Computed values

DFT-PBE gives TmCo4C4 in P42/n a lattice constant a of 6.992 Å and a lattice constant c of 3.589 Å.